Calculated properties

r2SCAN meta-GGA predicts that Ba2Sr3In5Sn (P-6m2) has a lattice constant a of 6.196 Å and a lattice constant c of 11.29 Å.